DFT results

r²SCAN+rVV10 run on tetragonal CaMg5Sb4 (I-4m2) finished: calculated bandgap energy = 0.8 eV